DFT results

Q: What does EAM (force field) give for L12 NiAu3 in Pm-3m (+1.5% uniaxial strain along [110])?
A: The V/N is 15.6 Å^3/atom.